Calculated properties

Formula; Space group; Case; Theory; Remark; Result
α-quartz silicon dioxide; -; F_O–As_Si, charge -1, spin 1/2, about C1 symmetry, nucleus: O with 1 Si at 1.58 Å and 1 As at 2.04 Å, 2.04 Å from the atom with the most spin; DFT-HSE06; "this charge is never the stable one; the sign means little, as η is near 1"; "quadrupole coupling eQVzz/h of ¹⁷O 2.88 MHz; field-gradient asymmetry η 0.95"
monoclinic HfO2; P21/c; Ni on Hf's site, charge -1, spin 1/2, about C1 symmetry, nucleus: O with 1 Ni at 1.86 Å and 2 Hf at 2.06 to 2.11 Å, 1.86 Å from the atom with the most spin; r²SCAN on HSE06 geometries; the ground state is unsure; "quadrupole coupling eQVzz/h of ¹⁷O -6.01 MHz; net spin on the atom (in its Voronoi cell) -0.039 electrons"